Computed values

| compound | case | theory | remark | stable charge across the gap of 4H-SiC [e] |
|---|---|---|---|---|
| P-for-Si substitution in the near-interface region of SiO2 on polar-oriented 4H-SiC | 2.3 Å into the amorphous SiO2 from interface 2, the C face, (000-1), of 4H-SiC against SiO2, at a site bonded to 1 C + 3 O | r2SCAN meta-GGA | one site in one model; shallow levels aren't counted; its depth differs with its charge | 1 |